DFT results

| Formula | Space group | Method | Energy of formation [eV per atom] | lab value |
|---|---|---|---|---|
| Sr2Cr(BO3)2 | C2/m, #12 | r2SCAN+rVV10 | -2.81 | - |
| vacancy-ordered double perovskite Rb2SnBr6 | - | HSEsol | -1.33 | - |
| Hf10B3Te6 | R-3m | r2SCAN+rVV10 | -0.74 | - |
| Li2(HF2)F | R-3m | GGA-PBE | -2.52 | - |
| SrAuAs | P63/mmc, #194 | r2SCAN+rVV10 | -1.05 | - |
| Sc4Rh3Ge4 | C2/m, #12 | r²SCAN | -0.99 | - |
| NdFeCuGe2 | I-4m2, #119 | r²SCAN | -0.50 | - |
| Rb2La3AsS4 | R-3m | r2SCAN+rVV10 | -2.12 | - |
| Al8C3N4 | R-3m, #166 | r²SCAN | -0.86 | - |
| LuYCl6 | P21/c, #14 | r2SCAN+rVV10 | -2.63 | - |
| Li3As | P63/mmc, #194 | r²SCAN | -0.82 | formation enthalpy -340 kJ/mol |
| CoFe3O6 | Pna21, #33 | r²SCAN | -1.56 | - |
| K2NaAlP2 | Ibam | vdW-DF3-opt2 | -0.61 | - |
| CaCo4B4 | P42/n, #86 | r²SCAN | -0.34 | - |
| CsInTe2 | C2/c, #15 | GGA-PBE | -0.73 | - |
| YSb3F12 | Cm, #8 | r2SCAN+D3 | -2.94 | - |